Calculated properties

Calculations on Sc$_3$FeO$_6$ (Cmc2$_1$) (spins ferromagnetic) with WC yield a largest local spin magnetic moment μ$_{spin}$ of 3.886 μ_B.